Simulation summary

Formula, Space group, Case, Functional, Remark, Result
the aqueous equilibrium [MoF4(H2O)2] + F⁻ ⇌ [MoF5(H2O)]⁻ + H2O, -, -, PBE0-D3(BJ)/SMD//B3LYP-D4 with no outer waters, the same calculation in ωB97M-V/SMD missed its lab check; the method's mean absolute error on like measurements is 8.8 log units; a structure keeps a stray imaginary mode, log10 of the complex formation constant at 25 °C 18.7
wurtzite AlN with Ca on 8.33% of the cation sites and Si on 8.33% of the cation sites, -, "(0001) film at -2% biaxial strain, one quasi-random Al40Ca4Si4N48 cell, single domain", r2SCAN, not checked against measurements, elastic stiffness coefficient c11 (Voigt notation) 387 GPa; elastic stiffness coefficient c12 (Voigt notation) 155 GPa; elastic stiffness coefficient c13 (Voigt notation) 113 GPa; elastic stiffness coefficient c33 (Voigt notation) 380 GPa; elastic stiffness coefficient c44 (Voigt notation) 95 GPa
gaseous CrI3, -, name: chromium triiodide, PBE0-D3(BJ)//ωB97X-D3(BJ), "not checked against measurements; includes a large, rough spin-orbit shift", vertical ionization potential 8.87 eV
reaction NH2* + NH* → NH3* + N* on Mo/N-terminated β-Mo2N(001), -, -, harmonic transition-state theory on RPBE//rev-vdW-DF2, the program warned about an electronic state, "log10 of the reverse rate constant in s⁻¹ at 300 °C, per site at unit coverages 5.3"
bond scission of adsorbed CH3C(CH)O that gives CH3C(C)O* and H* on molybdenum (321), -, -, r2SCAN+rVV10//rev-vdW-DF2, the same calculation in rev-vdW-DF2 missed its lab check, transition-state energy relative to the adsorbed reactant 0.31 eV
the gas-phase reaction Zr(CH3)2Cp2 → Zr(CH3)2Cp + Cp, -, -, r2SCAN+rVV10//PBE0-D3(BJ), not checked against measurements, molar reaction enthalpy at 298 K 414.3 kJ/mol
the gas-phase reaction AlBr2I → AlBrI + Br, -, -, CCSD(T)//PBE0-D3(BJ), not checked against measurements, molar reaction enthalpy at 298 K 404.7 kJ/mol
"fluorinated TiO2(110) (rutile, rearranged, with terminal F and μ-F) + 0.9 adsorbed HF per nm²", -, surface area of 1.15 nm² per cell, r2SCAN+rVV10, from a provisional projection; sensitive to the slab's thickness, "mean ICOHP per H–O bond, added H with 1 O neighbours -9.32 eV; average H–O ICOBI of added H atoms coordinated to 1 O 0.75"
gadolinium-doped wurtzite AlN (16.7% of cation sites), -, "(0001) layer biaxially strained by +2%, one quasi-random Al40Gd8N48 structure, one polar domain", r2SCAN+rVV10, this method missed its lab check, "piezoelectric charge constant d33,f of a clamped film, perpendicular to the film plane 7.28 pm/V"
"SiO2(101) (α-cristobalite, single SiOH: 4.9 nm⁻²)", -, "C atom (in C7H12NZr; bonded to H, 2 C and Zr; one of 5 alike) of the adsorbed product of the step O-Zr(C5H5)(NMe2)2* → O-ZrH(C5H5)(NMe2)* + MeN=CH2 (earlier: ZrCp(NMe2)3 binds at O-H and loses NMe2 as HNMe2), adsorbed at an areal density of 0.61/nm²", PBEsol ΔSCF on r2SCAN+rVV10 geometries, "its lab check passed, but had no case like this; the product may have lower forms", C 1s core-electron binding energy (CEBE) from the adsorbate-free substrate's vacuum level on a scale anchored to one measured line 290.42 eV
gaseous VO(OH), -, name: hydroxooxovanadium, ωB97X-D3(BJ), -, ZPE correction 0.418 eV
otherwise adsorbate-free Ge(001)-2×1 at +1.5% in-plane strain, -, "reaction H* + H* → H2(g) (recombinative desorption) at the two atoms of one dimer (Ge-H and Ge-H), A = 2.64 nm² per surface cell", transition-state theory on r2SCAN+rVV10, this method missed its lab check on barriers, "log₁₀ of the first-order rate constant for barrier crossing at 300 °C, in s⁻¹ -2.6; log₁₀ of the first-order rate constant for barrier crossing at 400 °C, in s⁻¹ -0.1; log₁₀ of the first-order rate constant for barrier crossing at 500 °C, in s⁻¹ 1.7"
"SiH2(NEt2)2 adsorbed on bare Si(100), with buckled dimers (p(2×2))", -, "molecular adsorption, coverage 0.42 nm⁻²", rev-vdW-DF2//r2SCAN+rVV10, "the same calculation in r2SCAN+rVV10 missed its lab check; partly dissociated, with a bond stretched by over 18%; at best metastable, as a reacted form is lower in r2SCAN+rVV10", adsorption energy E_ads (negative = exothermic) -2.43 eV
gaseous MoO2FCl⁻, -, "doublet, anion of: chlorofluorodioxomolybdenum", ωB97X-D3(BJ), -, Hirshfeld spin density on F 0.07; Hirshfeld spin density on Cl 0.07
polar orthorhombic HfO2 (space group 29) with cation-site Al at 6.25% and compensating O vacancies on 1.56% of the O sublattice, -, "(001) film, -2% biaxial strain, Hf30Al2O63 SQS cell, homogeneous polarization switching with polar and spacer layers interchanged", r2SCAN+rVV10, -, transition-state cell volume normalised by the number of cation sites 31.94 Å3; theoretical E_g (at the transition state) 4.44 eV
amorphous Ga-Zn-O with Ga:Zn = 1:5, -, "H atom (neighbours Zn at 1.63 Å (which has 3 O), Zn at 1.67 Å (3 O); nearest O at 2.76 and 2.80 Å) at an O vacancy holding one H (charge +1; as H on metal; the missing O was bonded to 4 Zn; nearest metals Zn at 1.7 Å, Zn at 2.1 Å, Zn at 2.7 Å, Zn at 2.7 Å and Ga at 3.2 Å)", r2SCAN, "such values missed their lab check, which had only other elements; a learned potential made the glass", C_Q(²H) 0.051 MHz; η_Q 0.85
asymmetric 83° grain boundary (0 1 -3)/(-5 6 7) in D022 Al3Ti, -, -, r2SCAN + Landauer transport, this method missed its lab check on pure metals' clean boundaries; a form of nearly equal energy has another resistance, "areal resistance 2.46 fΩ m²; electron reflection coefficient R (mean), (0 1 -3) side incidence 56.5 %; electron reflection coefficient R (mean), (-5 6 7) side incidence 55.5 %; G/A (Landauer) 0.2276 ×10¹⁵ S/m²"
gaseous SbCl2I, -, name: dichloroiodoantimony, PBE0-D3(BJ)//ωB97X-D3(BJ), "not checked against measurements; probably a little low, as the bonds to iodine come out too short", vertical electron affinity 0.73 eV; VDE of the anion 3.57 eV
perovskite-phase CaTiO3, -, "coherently strained (111) film, biaxial ε_∥ = -2%, P21/c symmetry, referred to pseudocubic axes with c ≥ b ≥ a", LDA, the same calculation in r2SCAN+rVV10 missed its lab check; r2SCAN+rVV10 missed a lab check of how strain shifts anatase's soft mode, a-axis soft-mode frequency 115 cm-1; soft-mode frequency along the b axis 118 cm-1; frequency of the c-polarised soft phonon 118 cm-1; soft-mode share of the a-axis lattice permittivity 0.13; b-axis soft-mode contribution normalized to the b-axis ionic dielectric constant 0.10; ratio of the soft-mode dielectric strength to the ionic permittivity along c 0.10
wurtzite GaN, P63mc, "interstitial Zn, charge +2, no free-carrier scattering, averaged over directions", HSE06 (partly with r2SCAN force constants) + T-matrix and Boltzmann transport, the same calculation in r2SCAN missed its lab check on dopants that give free carriers; the defect's scattering is probably a little low, defect concentration at which κ_latt(300 K) is 10% below its defect-free value 4.2e+18 cm^-3; defect concentration at which κ_latt(300 K) is 50% below its defect-free value 6.3e+19 cm^-3
the reaction Co(EtCp)* + O* → Co* + cyclo[C(CH2CH3)(O)CHCHCHCH]* on Co(0001), -, -, RPBE//rev-vdW-DF2, this method puts whole depositions too far uphill, "reaction energy E_rxn, non-interacting separate adsorbates 1.81 eV"
Mo6AgS8 Chevrel phase, -, structure optimized with r2SCAN, r2SCAN + SOC + Boltzmann transport with a constant relaxation time, the same calculation in r2SCAN missed its lab check on Hall coefficients for a constant mean free path, ordinary low-field Hall coefficient R_H for B ∥ a at 295 K (negative for electrons) -2.39 ×10⁻¹⁰ m³/C; ordinary weak-field Hall coefficient at 295 K with the field along the c axis (negative for electron-like carriers) -1.29 ×10⁻¹⁰ m³/C; directionally averaged low-field Hall coefficient R_0 at T = 295 K -2.02 ×10⁻¹⁰ m³/C
"F⁻ formation from gaseous CF3CHO by electron-induced ion-pair dissociation, leaving CF2CHO⁺", -, parent molecule: trifluoroacetaldehyde, B2GP-PLYP-D3(BJ)//ωB97X-D3(BJ), not checked against measurements, thermochemical threshold at 0 K 10.60 eV
SiH2F2 surface species on a TaSi2(10-12) slab with silicon termination, -, -, r2SCAN+rVV10//rev-vdW-DF2, the same calculation in rev-vdW-DF2 missed its lab check, "E_ads (negative if bound) -0.95 eV; formation energy referenced to gas-phase HF, SiH4 and H2 -3.56 eV"